First-principles data

1. SiOCH model surface of methylated a-SiO2 (2.8 Si-CH3/nm², 1.4 OH/nm²), reaction Ru(tmm)(CO)3 → Ru(tmm)(CO)2* + CO (Ru(tmm)(CO)3 = tricarbonyl(trimethylenemethane)ruthenium) at a full inhibitor layer of (dimethylamino)trimethylsilane (bound by SiMe3(NMe2) + H* → SiC3H9* + C2H7N; 0.7 per nm²), 1.45 nm² cell, gas at 10 Pa: transition-state theory on ωB97M-V//r²SCAN+rVV10 (remark: not checked against measurements; one patch of a glass that a learned potential made; the slab may have a lower form; with estimated vibrations) Arrhenius activation energy referenced to the adsorbed state at 250 °C 1.61 eV, decadic logarithm of the rate coefficient in s⁻¹ for reaction out of the adsorbed state at 250 °C -2.4, base-10 logarithm of the reverse rate coefficient in s⁻¹ at 250 °C 9.6, Arrhenius desorption energy E_des of the gaseous product, T = 250 °C 0.21 eV, log10 k_des (k_des in s⁻¹) for the gaseous product at 250 °C 11.9, log10 of the reactive sticking coefficient at 250 °C -15.5
2. amorphous Si3N4 with 4.3 NH2 and 4.3 NH per nm², reaction N-H* + Ru(tmm)(CO)3 → N-Ru(CO)3(tmm·H)* (Ru(tmm)(CO)3 = tricarbonyl(trimethylenemethane)ruthenium) at a full inhibitor layer of butanal (bound by butanal → C4H8O*; 0.9 per nm²), 1.16 nm² cell, gas at 10 Pa: transition-state theory on HSE06-D3(BJ)//r²SCAN+rVV10 (remark: not checked against measurements; from a constrained structure, not a true saddle; its edge-sharing tetrahedra may be unusually reactive; one patch of a glass that a learned potential made; the slab has a lower form; the true top may be higher; with estimated vibrations) Arrhenius activation energy referenced to the adsorbed state at 250 °C 0.98 eV, decadic logarithm of the rate coefficient in s⁻¹ for reaction out of the adsorbed state at 250 °C 3.7, base-10 logarithm of the reverse rate coefficient in s⁻¹ at 250 °C 7.2, log10 of the gross forward rate per site in s⁻¹ at 250 °C, not corrected for the reverse reaction -2.9